DFT results

With HISS, we obtain for a P-for-O substitution (P_O) in Li8IrO6 (R-3, #148) (doped with 16.7% phosphorus) a density of states N(E) averaged over approximately EF ± 0.4 eV of 0.000 states/eV per atom, a total magnetic moment per cell of 2 μB and a maximum local spin moment of 0.637 μB.